compound; symmetry; system; lab value; functional; remark; result
Mg2GdCu9; P63/mmc; -; -; PBE+U; -; ΔEf -0.17 eV per atom
A15 V3Ga; Pm-3n, #223; uniaxial strain ∥ [001]: +1.5%; unstrained V3Ga (Pm-3n): density = 6.64 g/cm³ (x-ray lattice parameters); PBE; -; "mass density 6.714 g/cm³; ⟨dNN⟩ 2.441 Å; minimum first-shell distance around V 2.331 Å; longest center-to-vertex distance in the V coordination polyhedron 2.975 Å; average transverse strain -0.563 %"
K4HgP2; R-3m, #166; -; -; PBEsol; -; calculated electronic band gap 0.98 eV
Sb2TiFeO6; Pmm2, #25; -; -; PBEsol; not the ground state; "mass density 5.659 g/cm³; ⟨dNN⟩ 1.923 Å; a-axis lattice constant 3.612 Å; length of lattice vector b 7.460 Å; lattice parameter c 4.827 Å; avg. NN distance at the Ti site (5 neighbors) 1.911 Å"